DFT results

With rev-vdW-DF2, we obtain for Cu substituting for Ag in Y2Pd5Ag (I4/mmm) (1 in 4) (remark: doubtful) a density of states within about 0.4 eV of the Fermi level of 0.185 states/eV per atom.